Calculated properties

According to GGA-PBEsol, HfZrSbAs (P-3m1, No. 164) has an elastic tensor component C$_{33}$ of 187.1 GPa, an elastic tensor component C$_{44}$ of 116.5 GPa, a Poisson's ratio (Hill) of 0.277, a polycrystalline longitudinal sound velocity of 4.740 km/s, a speed of sound (shear waves, polycrystal) of 2.631 km/s and a Debye characteristic temperature from elastic data of 314.3 K.

According to GGA-PBEsol, GdCuO$_{2}$ (R-3m, No. 166) has an elastic tensor component C$_{33}$ of 263.8 GPa, an elastic tensor component C$_{44}$ of 12.21 GPa, a maximum spin magnetic moment on a single atom of 6.843 μ_B and a Poisson's ratio (Hill) of 0.382.

At the GGA-PBEsol level, CsPtF$_{6}$ (R-3m, No. 166) shows an elastic tensor component C$_{33}$ of 27.13 GPa, an elastic tensor component C$_{44}$ of 2.25 GPa, a Poisson's ratio (Hill) of 0.339, a polycrystalline longitudinal sound velocity of 2.004 km/s, a speed of sound (shear waves, polycrystal) of 0.990 km/s and a Debye characteristic temperature from elastic data of 125.2 K.

According to r²SCAN, La$_{2}$Ru$_{2}$GeSi (P4mm, No. 99) has an elastic tensor component C$_{33}$ of 71.48 GPa, an elastic tensor component C$_{44}$ of 21.25 GPa, a Poisson's ratio (Hill) of 0.267, a polycrystalline longitudinal sound velocity of 4.101 km/s, a speed of sound (shear waves, polycrystal) of 2.312 km/s and a Debye characteristic temperature from elastic data of 273.7 K.